Calculated properties

W (Im-3m), isolated Pd impurity by r2SCAN => heat of solution of Pd on W's site 1.49 eV, heat of solution of Pd on W's site at saturation 1.61 eV, change of volume by one atom of Pd on W's site -0.6 Å³